Simulation summary

We ran ωB97M-V//ωB97X-D3(BJ) on the gas-phase ion-pair formation e⁻ + TeH(SMe) → Te(SMe)⁺ + H⁻ + e⁻ (remark: not checked against measurements; a ground state's spin is unsure) and found that its thermochemical threshold at 0 K is 9.98 eV.